Simulation summary

Q: What does harmonic transition-state theory on r2SCAN+rVV10//rev-vdW-DF2 give for CH₃NH* dissociation to CH₂NH* + H* at the (101̄1) surface of ruthenium (remark: the same calculation in rev-vdW-DF2 missed its lab check on barriers)?
A: The log10 of the forward rate constant in s⁻¹ (200 °C) is 8.6, the log10 of the forward rate constant in s⁻¹ (300 °C) is 9.3, the log10 of the forward rate constant in s⁻¹ (400 °C) is 9.9 and the log10 of the backward rate constant in s⁻¹ (300 °C, per site at unit coverages) is 2.7.

Task: estimate the harmonic transition-state theory on r2SCAN+rVV10//rev-vdW-DF2 result for the reaction Rh(acac)3* → Rh(CH3C(O)CHC(CH2)O)(acac)2* + H* on Rh(111) precovered with 5.7 CO per nm² (1.57 nm² cell, acac: acetylacetonate) (remark: the same calculation in rev-vdW-DF2 missed its lab check on clean surfaces' barriers; the slab's lower magnetic state isn't used; may be too fast, as any rise to the separated fragments isn't counted).
Answer: log10 of the forward rate constant in s⁻¹ (200 °C) 10.8, log10 of the forward rate constant in s⁻¹ (300 °C) 11.2 and log10 of the forward rate constant in s⁻¹ (400 °C) 11.5

Task: estimate the harmonic transition-state theory on RPBE//rev-vdW-DF2 result for the reaction Al(N(CH3)2)2(Cp)* → Al(N(CH3)2)2* + (Cp)* on Al-terminated Al3Ta(110) (remark: the barrier may be too low, as DFT didn't follow the whole path).
Answer: log10 of the forward rate constant in s⁻¹ (200 °C) 2.9, log10 of the forward rate constant in s⁻¹ (300 °C) 4.7, log10 of the forward rate constant in s⁻¹ (400 °C) 6.0, log10 of the backward rate constant in s⁻¹ (300 °C, per site at unit coverages) -0.4 and log10 of the reaction probability per collision from the gas (300 °C) -8.1

Task: estimate the harmonic transition-state theory on rev-vdW-DF2 result for the reaction Ir(EtCp)(cod)* → Ir(cyclo[CCH2CH2CHCHCH2CH2CH])(EtCp)* + H* on Ir(111) precovered with 1.2 (EtCp) per nm² (1.61 nm² cell, cod: 1,5-cyclooctadiene) (remark: this method missed its lab check on clean surfaces' barriers; may be too fast, as any rise to the separated fragments isn't counted).
Answer: log10 of the forward rate constant in s⁻¹ (200 °C) 6.9, log10 of the forward rate constant in s⁻¹ (300 °C) 7.9 and log10 of the forward rate constant in s⁻¹ (400 °C) 8.7